First-principles data

1. Pnma BaCu2S2(001) on Cmcm BaZnOS(010): r2SCAN+rVV10 work of separation 0.68 J/m², shortest distance across 2.28 Å, interface dipole 0.68 eV
2. TiCu2Al/Ga2AsSb(110) Schottky junction: r2SCAN interface energy 0.47 J/m²
3. ZrOs2/ZnO(000-1) Schottky junction: r2SCAN interface energy -1.92 J/m²
4. orthorhombic CaSO4(010) covered by cubic Cu(100): r2SCAN+rVV10 shortest distance across 2.24 Å, interface dipole 0.75 eV
5. MoPt2Si3 on AlGaSb2(001): r2SCAN with HSE06 band edges (remark: this method failed its lab check) electron barrier 0.43 eV, hole barrier 0.42 eV
6. orthorhombic Ba2ZnBi2(011) covered by cubic ZnS(110): r2SCAN+rVV10 work of separation 0.56 J/m², shortest distance across 2.66 Å, interface dipole 0.41 eV
7. Sn(100)–1L GaSe interface: r2SCAN+rVV10 with HSE06 band edges (remark: this method failed a lab check: a barrier's change between two contacts, against spectra) electron barrier 0.886 eV, hole barrier 2.102 eV
8. hexagonal WN(10-10) covered by tetragonal MgF2(100), which rearranged: r2SCAN+rVV10 (remark: an idealized interface; this method failed its lab check) inverse interface capacitance with frozen ions 3.7 m²/F, added equivalent oxide thickness with frozen ions 1.3 Å
9. Pm-3m SrZrO3(110) on F-43m ZnSe(110): r2SCAN+rVV10 with HSE06 band edges valence offset (film less substrate) -2.04 eV, conduction offset (film less substrate) 0.47 eV
10. cubic ZrO2(111)/rhombohedral Ba2BiSbO6(0001) heterojunction: r2SCAN+rVV10 with HSE06 band edges valence offset (film less substrate) -4.07 eV, conduction offset (film less substrate) -1.78 eV
11. MoAl5/GaN(0001) Schottky junction: r2SCAN interface energy -0.37 J/m²
12. monolayer HfS2 on Nb2CS2: r2SCAN+rVV10 unrelaxed work of separation 0.273 J/m², spacing 3.284 Å, work function of the contact 5.701 eV, change of vacuum level on adding the sheet -0.023 eV